- amorphous SiO2 after drying (1.4 free OH/nm², with strained, exposed Si), gain peak (mostly the symmetric C-H stretch of CH3 bonded to Si) in the infrared difference spectrum (after less before, reacting groups only, field normal to the surface, 20 cm-1 line width) of the step O-H* + SiMe3(NMe2) → O-SiMe3* + HNMe2, in-plane cell area of 1.5 nm²: r²SCAN+rVV10 (remark: not checked against measurements; one small patch, and a learned potential made the glass; the product may have lower forms) increase in infrared intensity per cell (equivalent single line of the same height) 5.8 km/mol
- Si(100)-(2×1), with one OH and one H on each dimer, and every OH on the same side of the row, gain peak (mostly the rock of CH3 bonded to N) in the infrared difference spectrum (after less before, reacting groups only, field normal to the surface, 20 cm-1 line width) of the step O-H* + Hf(NEtMe)4 → O-Hf(NEtMe)3* + HNEtMe, 1.2 nm² cell: r²SCAN+rVV10 (remark: not checked against measurements; this method's intensities are noisy on Si and Ge, and weak ones by twofold or more; the product may have lower forms) increase in infrared intensity per cell (equivalent single line of the same height) 19 km/mol